1. GeIrPtSi [Pm, No. 6], biaxially strained by -1.5% in the ordered crystal's own (001) plane: DFT (PBEsol) density of states within about 0.4 eV of the Fermi energy 0.182 states/eV per atom
2. ordered Mg0.25Cd0.25Zn0.5O [Pm, No. 6]: HSE06@PBE calculated widest band gap in the vicinity of the Fermi level 2.441 eV, calculated energy gap between occupied and unoccupied states 2.441 eV